DFT results

Within HISS + transition-state theory with a kT/h prefactor, a Si3≡Si• dangling bond near the Al$_{2}$O$_{3}$/Si(001) interface (0.5 Å into the Si from interface 2, the lower (001) face of Si against Al2O3, total charge 0, reaction: among the atoms of Si-Cl + H2O, a step that breaks Si-Cl, Al-O and O-H and forms Si-O, Al-Cl and O-H) (remark: one path at one site in one model; a more direct path may be much lower; more than one step, with one saddle converged; the products have a lower arrangement; not checked against measurements) is found to have a log10 of the zero-point-corrected reverse rate per second (at 125 °C) of -1.8 and a log10 of the zero-point-corrected reverse rate per second (at 400 °C) of 4.4.

an As dangling bond (backed by two Ga and one As) near the interface of Al2O3 on As-terminated GaAs(001) (1.6 Å into the GaAs from interface 2, the lower As-terminated (001) face of GaAs against Al2O3, total charge 0, reaction: As-H + H2O → As-OH + H2) was studied in RPBE + transition-state theory with a kT/h prefactor (remark: one path at one site in one model; a route with other bond changes is lower; an end point may not be fully relaxed; more than one step, with one saddle converged; a lower spin state wasn't relaxed; not checked against measurements), where its log10 of the zero-point-corrected reverse rate per second (at 125 °C) equals -12.8 and its log10 of the zero-point-corrected reverse rate per second (at 400 °C) equals -2.0.

Within LC-ωPBE + transition-state theory with a kT/h prefactor, an O₂Si≡Si• centre near the SiO$_{2}$/Si(110) interface (1.4 Å into the amorphous SiO2 from interface 1, total charge 0, reaction: Si• + NH3 → Si-NH2 + H) (remark: one path at one site in one model; the bonds that change differ from those named; the released atom ends up bonded, not free; only one step of a longer route, starting from an intermediate; not checked against measurements) is found to have a log10 of the zero-point-corrected reverse rate per second (at 125 °C) of 6.6 and a log10 of the zero-point-corrected reverse rate per second (at 400 °C) of 9.4.

Within HSE06 + transition-state theory with a kT/h prefactor, an O-vacancy defect near the GeO$_{2}$/Ge(001) interface, structure 2 (1.5 Å into the Ge from interface 1, total charge 0, reaction: Ge-Ge + H2O → Ge-OH + H-Ge) (remark: one path at one site in one model; the products have a lower arrangement; not checked against measurements) is found to have a log10 of the zero-point-corrected reverse rate per second (at 125 °C) of 5.4 and a log10 of the zero-point-corrected reverse rate per second (at 400 °C) of 8.7.